First-principles data

Task: estimate the PBEsol+DMFT result for Ta substituting for Ti in TiCr2 [Fd-3m] (1 in 8).
Answer: highest long-lived on-site d-electron moment in the paramagnetic (PM) phase 0.121 μ_B and maximum instantaneous local moment of a d shell 1.989 μ_B

Q: What does M06-SX give for a cadmium-on-silver substitution (Cd(Ag)) in AuAgF₅ [C2/c, no. 15] (1 in 4) (remark: doubtful)?
A: The calculated largest spacing between adjacent energy levels near the Fermi level is 3.057 eV.

Task: estimate the hybrid DFT (HSE06) result for a calcium-on-platinum substitution (Ca(Pt)) (site 3 of 3) in PtS [P4₂/m, no. 84] (3.12% Ca).
Answer: calculated largest spacing between adjacent energy levels near the Fermi level 1.272 eV and calculated occupied-unoccupied gap 1.272 eV
In the lab, undoped PtS (tetragonal, B17, P42/mmc) shows an optical gap of 0.8 eV (polycrystal).

Q: What does r²SCAN+SOC give for a (100)-oriented BeCu₂Br₄ surface [I4̄2m, no. 121] (5.6 Å film)?
A: The electron affinity (EA) is 2.92 eV.

Q: What does DFT (r2SCAN) give for S substituting for Br in KSrBrI2 [Cmcm] (25% S)?
A: The M_tot per cell is 1 μ_B and the largest on-site spin moment is 0.780 μ_B.

Q: What does hybrid DFT (HSE06) give for a film, in (101) orientation, of Ti₃RuZn₂ (about 9 Å thick ({310} on the underlying cubic axes), with Nb for the outermost Ti) (remark: doubtful)?
A: The electron work function is 3.86 eV.

Q: What does hybrid DFT (HSE06) give for a (100)-oriented Nb₃B₄ surface [Immm, no. 71] (7.8 Å film)?
A: The density of states within about 0.2 eV of the Fermi energy is 0.208 states/eV per atom.

Task: estimate the hybrid DFT (HSE06) result for Zr₃Ge [I4̄, no. 82].
Answer: density of states within about 0.4 eV of the Fermi energy 0.747 states/eV per atom

Q: What does hybrid DFT (HSE06) give for a neutral nitrogen interstitial defect (Nᵢ) in MgLaPt [P31m, no. 157] (27-atom cell)?
A: The density of states within about 0.4 eV of the Fermi energy is 0.542 states/eV per atom.

Q: What does HISS give for NaMg₂AlS₄ [I4̄2m, no. 121]?
A: The calculated direct band gap is 5.104 eV.

Q: What does DFT (r2SCAN) give for Sn substituting for Ni in Ni [Fm-3m] (1 in 27) (remark: doubtful)?
A: The M_tot per cell is 17.91 μ_B.

Q: What does PET-MAD-S 1.6 (machine-learned potential) give for a (110)-oriented SrGeF₆ surface [Fm3̄m, no. 225] (8.9 Å film)?
A: The surface formation energy is 0.62 J/m^2.

Q: What does AM05 give for Cd₂MgHg₃Zn₂S₈ [C2, no. 5]?
A: The calculated band-gap energy is 0.95 eV.

Q: What does hybrid DFT (HSE06) give for fluorite-type PtSn₂?
A: The density of states within about 0.4 eV of the Fermi energy is 0.278 states/eV per atom.

Q: What does HISS give for the (010) surface of Ba3MoO6 [C2/m] (12.1 Å film) (remark: doubtful: it includes the strain energy of another functional's geometry)?
A: The surface formation energy is 0.59 J/m^2.

Q: What does hybrid DFT (HSE06) give for Ni substituting for Pd (site 1 of 2) in CoPd [P-6m2] (25% Ni)?
A: The density of states within about 0.4 eV of the Fermi energy is 0.408 states/eV per atom, the spin polarization around the Fermi energy is -36.05 %, the M_tot per cell is 9.57 μ_B and the largest on-site spin moment is 2.232 μ_B.